{"formula": "NbS2IBr", "sg": "P-1", "xc": "r2SCAN+D3(BJ)", "calculated density [g/cm3]": 4.543, "average nearest-neighbor distance ⟨d_NN⟩ [Å]": 2.439, "cell parameter a [Å]": 6.613, "lattice constant b [Å]": 6.803, "unit-cell edge length c [Å]": 7.668, "average first-shell bond length around the S site [Å]": 2.012}